First-principles data

Sn₃GeSi₂N₈ [Pm, no. 6] ((001) biaxial strain, ε = +2.4%) was studied in DFT-PBEsol, where its E(ε) − E(0) equals 11.32 meV/atom and its mean in-plane stress σ_∥ (positive = tensile) equals 5.694 GPa.